We ran r²SCAN on Pt₈Ta₃Ti in Amm2 and found that its net moment is 0.0 μB/atom. When the (112) surface plane of InAsO₄ in Cmcm is calculated with r²SCAN, the surface energy is 0.7 J/m2. We ran r²SCAN on the (100) surface plane of Ga₉Pt₂Tm₃ in Immm and found that its work function is 4.2 eV. We ran r²SCAN on PdNi₃B₂ in Fmm2 and found that its net moment is 0.0 μB/atom. When Bi₂₄Pd₇RhBa in R3 is calculated with r2SCAN+rVV10, the net moment is 0.0 μB/atom. When Al₂Ga₂Rh₂Mn in P4mm is calculated with r²SCAN (remark: the magnetic order is undecided), the largest atomic moment is 3.40 μB, the magnetisation is 0.00 T, the size of the spin polarisation at Fermi level is 0.00 % and the lead of parallel spins over the best other order is 0.0 meV per magnetic atom. When Sc6MgIn in Fm-3m is calculated with r²SCAN, the density is 3.58 g/cm³, the cohesive energy is 3.69 eV/atom and the states at Fermi level is 0.803 per eV per atom. When the (11-23) surface plane of RhNi₃Te₈ in R-3 is calculated with r²SCAN, the surface energy is 0.4 J/m2. When Lu₂C₃N₆ in P6/mmm is calculated with r²SCAN, the shear modulus is 22 GPa and the Young's modulus is 62 GPa. We ran r²SCAN on ZnB12N2 in R-3m and found that its net moment is 0.0 μB/atom. When the (201) surface plane of GaSc₂Si₂ in P4/mbm is calculated with r²SCAN, the work function is 4.0 eV. We ran r²SCAN on the (10-10) surface plane of hexagonal Y₃Ge₅ in P-62c and found that its work function is 3.8 eV.